First-principles data

Task: estimate the Boltzmann equation in the hybrid HSE06, with Cu's mass set to 24 result for Cu2NiSiO5 (C2/m) (temperature: 300, grain: 20, mass of: Cu, mass: 24.0) (remark: without scattering by spins).
Answer: lattice thermal conductivity along b at 300 K by the Boltzmann equation in HSE06, with one element's mass changed 5.66 W/(m K), lattice thermal conductivity along c at 300 K by the Boltzmann equation in HSE06, with one element's mass changed 8.42 W/(m K) and mean lattice thermal conductivity in grains of 20 nm at 300 K by the Boltzmann equation in HSE06, with one element's mass changed 2.63 W/(m K)

Q: What does Boltzmann equation in the hybrid HSE06, with P's mass set to 57 give for Sc2GaP (Cmcm) (temperature: 300, mass of: P, mass: 57.0) (remark: without scattering by electrons; metallic, and in good metals electrons carry most of the heat; the lattice part leaves out scattering by electrons, so may be too high)?
A: The lattice thermal conductivity along b at 300 K by the Boltzmann equation in HSE06, with one element's mass changed is 5.30 W/(m K) and the lattice thermal conductivity along c at 300 K by the Boltzmann equation in HSE06, with one element's mass changed is 17.99 W/(m K).

Q: What does Boltzmann equation in the hybrid HSE06, with Hg's mass set to 112.4 give for HgCu$_2$GeTe$_2$Se$_2$ (C2) (temperature: 300, mass of: Hg, mass: 112.4) (remark: k-mesh untested)?
A: The lattice thermal conductivity along b at 300 K by the Boltzmann equation in HSE06, with one element's mass changed is 2.59 W/(m K) and the lattice thermal conductivity along c at 300 K by the Boltzmann equation in HSE06, with one element's mass changed is 2.53 W/(m K).

Task: estimate the Boltzmann equation in the hybrid HSE06, with Nb's mass set to 184 result for NbCuO$_3$F (P-1) (temperature: 300, mass of: Nb, mass: 184.0) (remark: without scattering by spins).
Answer: lattice thermal conductivity along b at 300 K by the Boltzmann equation in HSE06, with one element's mass changed 4.21 W/(m K) and lattice thermal conductivity along c at 300 K by the Boltzmann equation in HSE06, with one element's mass changed 5.82 W/(m K)

Task: estimate the Boltzmann equation in the hybrid HSE06, with In's mass set to 27 result for Y3InN2 (P63/mmc) (temperature: 300, mass of: In, mass: 27.0) (remark: without scattering by electrons; metallic, and in good metals electrons carry most of the heat; the lattice part leaves out scattering by electrons, so may be too high).
Answer: lattice thermal conductivity along b at 300 K by the Boltzmann equation in HSE06, with one element's mass changed 10.55 W/(m K) and lattice thermal conductivity along c at 300 K by the Boltzmann equation in HSE06, with one element's mass changed 5.14 W/(m K)

Task: estimate the Boltzmann equation in the hybrid HSE06, with O's mass set to 40 result for molybdenum(III) oxide (Mo$_2$O$_3$) (R-3c) (temperature: 300, mass of: O, mass: 40.0) (remark: without scattering by electrons).
Answer: lattice thermal conductivity along b at 300 K by the Boltzmann equation in HSE06, with one element's mass changed 27.83 W/(m K) and lattice thermal conductivity along c at 300 K by the Boltzmann equation in HSE06, with one element's mass changed 37.48 W/(m K)

Task: estimate the Boltzmann equation in the hybrid HSE06, with Mg's mass set to 112.4 result for MnMgTe$_2$ (P-4m2) (temperature: 300, mass of: Mg, mass: 112.4) (remark: without scattering by spins).
Answer: lattice thermal conductivity along b at 300 K by the Boltzmann equation in HSE06, with one element's mass changed 7.65 W/(m K) and lattice thermal conductivity along c at 300 K by the Boltzmann equation in HSE06, with one element's mass changed 8.12 W/(m K)

Task: estimate the Boltzmann equation in the hybrid HSE06, with Ta's mass set to 92.9 result for Ba3Ta4O12 (Im-3m) (temperature: 300, mass of: Ta, mass: 92.9) (remark: without scattering by electrons; metallic, and in good metals electrons carry most of the heat; the lattice part leaves out scattering by electrons, so may be too high).
Answer: lattice thermal conductivity along b at 300 K by the Boltzmann equation in HSE06, with one element's mass changed 11.71 W/(m K) and lattice thermal conductivity along c at 300 K by the Boltzmann equation in HSE06, with one element's mass changed 11.71 W/(m K)

Task: estimate the Boltzmann equation in the hybrid HSE06, with Al's mass set to 114.8 result for Cr$_3$AlMg$_2$S$_8$ (R-3m) (temperature: 300, mass of: Al, mass: 114.8) (remark: without scattering by spins).
Answer: lattice thermal conductivity along b at 300 K by the Boltzmann equation in HSE06, with one element's mass changed 13.63 W/(m K) and lattice thermal conductivity along c at 300 K by the Boltzmann equation in HSE06, with one element's mass changed 13.94 W/(m K)

Q: What does Boltzmann equation in the hybrid HSE06, with Mg's mass set to 63.5 give for Cu$_2$MgP$_2$O$_8$ (P-1) (temperature: 300, mass of: Mg, mass: 63.5) (remark: without scattering by spins)?
A: The lattice thermal conductivity along b at 300 K by the Boltzmann equation in HSE06, with one element's mass changed is 2.39 W/(m K) and the lattice thermal conductivity along c at 300 K by the Boltzmann equation in HSE06, with one element's mass changed is 2.42 W/(m K).

Task: estimate the Boltzmann equation in the hybrid HSE06, with Pt's mass set to 51 result for VPtO$_4$ (I4$_1$md) (temperature: 300, mass of: Pt, mass: 51.0) (remark: without scattering by spins).
Answer: lattice thermal conductivity along b at 300 K by the Boltzmann equation in HSE06, with one element's mass changed 17.08 W/(m K) and lattice thermal conductivity along c at 300 K by the Boltzmann equation in HSE06, with one element's mass changed 24.71 W/(m K)

Q: What does Boltzmann equation in the hybrid HSE06, with Ge's mass set to 45 give for Sc4Ge3 (I-43d) (temperature: 300, mass of: Ge, mass: 45.0) (remark: without scattering by electrons; metallic, and in good metals electrons carry most of the heat; the lattice part leaves out scattering by electrons, so may be too high)?
A: The lattice thermal conductivity along b at 300 K by the Boltzmann equation in HSE06, with one element's mass changed is 6.85 W/(m K) and the lattice thermal conductivity along c at 300 K by the Boltzmann equation in HSE06, with one element's mass changed is 6.85 W/(m K).